DFT results

## LuCu (Pnma)
r2SCAN+rVV10 results
bulk modulus K: 85 GPa

## MgZr4N6 (C2/c)
r²SCAN results
ΔH_f: -1.7 eV atom⁻¹

## HfTiBe₂Si₂ (P-3m1)
r²SCAN results
modulus of elasticity in shear: 118 GPa
E: 280 GPa

## MgCdS₂ (P3m1), temperature: 300
Boltzmann equation in r2SCAN+rVV10 results
orientation-averaged phonon thermal conductivity at 300 K from r²SCAN Boltzmann transport calculations: 8.01 W m⁻¹ K⁻¹
vdW-corrected r2SCAN phonon thermal conductivity κ_ph in the direction of poorest heat conduction at 300 K: 2.55 W m⁻¹ K⁻¹
maximum-to-minimum directional phonon thermal conductivity ratio at 300 K from vdW-corrected r²SCAN: 4.2
r2SCAN+vdW average phonon linewidth-to-frequency ratio at 300 K: 1.0 %
relative coherence contribution to the lattice thermal conductivity at 300 K (BTE, r2SCAN): 2.01 %

## Na₆Cu₃MnTi₂O₁₂ (C2/m)
r2SCAN+U results
magnetic moment per atom: 0.0 Bohr magnetons per atom

## Li6MgCl8 (P-42m)
r²SCAN results
ΔH_f: -2.1 eV atom⁻¹

## TlRaO₃ (Pm-3m)
r2SCAN, quasi-harmonic to first order results
direction-averaged linear expansion coefficient α_L(300 K) computed with the r2SCAN functional: 18.8 ppm/°C
average Grüneisen parameter at 300 K (r2SCAN): 2.42
constant-volume thermal pressure coefficient at 300 K from the r2SCAN functional: 5.58 MPa/K

## Ag₂ZnGeSe₄ (I-4)
r²SCAN results
magnetic moment per atom: 0.0 Bohr magnetons per atom

## BaSnGeSbAs (P4₂), temperature: 300, bands: hse06, carriers: electrons, doping: 19
strained cells' stresses (r2SCAN) results
longitudinal elastic constant c_l (input to AMSET): 65 GPa

## NaAsS₂ (Cc)
r2SCAN+rVV10 results
ρ_calc: 2.93 g cm⁻³
energy above the convex hull of competing phases: -44 meV per atom
cohesive energy per atom: 3.31 eV atom⁻¹
observed: NaAsS2 (monoclinic, P21/c): density = 2.86 g/cm³ (directly measured density)

## Cd₄SbP₃ (Pc), (100)-oriented surface
r²SCAN results
surface energy: 0.5 J/m²

## Pt(SO₄)₂ (C2/m)
r2SCAN+rVV10 results
highest principal lattice thermal conductivity (LTC) at 300 K from an r2SCAN phonon BTE calculation: 13.28 W m⁻¹ K⁻¹